First-principles data

- CsScP<sub>2</sub>Se<sub>6</sub> (space group P312): r²SCAN magnetic moment 0.00 μB/atom
- Ga3AlN4 (space group Pmn21): r²SCAN magnetic moment 0.00 μB/atom
- HgGeS (space group Cmc2<sub>1</sub>): r2SCAN+rVV10 magnetic moment 0.00 μB/atom
- Cr<sub>3</sub>Mo<sub>8</sub>N<sub>12</sub> (space group P-31m): r²SCAN magnetic moment 0.00 μB/atom
- FeNiB<sub>2</sub> (space group Pmn2<sub>1</sub>): r²SCAN magnetic moment 0.00 μB/atom
- CdGe<sub>6</sub>Te<sub>7</sub> (space group R3): r²SCAN magnetic moment 0.00 μB/atom
- MgGeN<sub>2</sub> (space group I-42d): HSE magnetic moment 0.00 μB/atom
- Mn<sub>2</sub>TiGe (space group Fm-3m): r²SCAN magnetic moment 1.20 μB/atom